Simulation summary

We ran TM on Zr2VCo2Cu in P21/m and found that its density of states within about 0.4 eV of the Fermi level is 1.077 states/eV per atom.
When Ca2BiI in R-3m (in the Sr2BiI lattice) is calculated with LDA, the bulk modulus is 17 GPa.
We ran BEEF-vdW on TiGeO4 in I-4 and found that its mean electron mass is 2.47 electron masses.
We ran HSE06+D3 on β-InSe in P63/mmc (-2% uniaxial strain along [0001]) and found that its volume is 30 Å³ per atom.